At the r2SCAN level, La2Rh12Sb7 [P-3] shows a states at Fermi level with spin-orbit coupling of 0.75 per eV per atom.
According to r2SCAN, monoclinic In1 Ir1 Sr1 [C2/m, monoclinic] has a states at Fermi level with spin-orbit coupling of 0.70 per eV per atom.
At the r2SCAN level, RhCu2Au [P4/mmm] shows a states at Fermi level with spin-orbit coupling of 0.75 per eV per atom.
At the r2SCAN level, LaPd2SbP [P4/nmm] shows a states at Fermi level with spin-orbit coupling of 0.30 per eV per atom.
At the r2SCAN level, Zr10GeBi6 [P-31m] shows a states at Fermi level with spin-orbit coupling of 0.49 per eV per atom.
According to r2SCAN, CrNi6Sb [P4/mmm] has a states at Fermi level with spin-orbit coupling of 0.85 per eV per atom.
At the r²SCAN+rVV10 level, orthorhombic O7 Pu2 Tl3 [Cmmm, orthorhombic] shows a states at Fermi level with spin-orbit coupling of 0.29 per eV per atom.
According to r2SCAN, Hf2CrNi9 [P4/mmm] has a states at Fermi level with spin-orbit coupling of 0.59 per eV per atom and a cohesive energy with spin-orbit coupling of 5.01 eV/atom.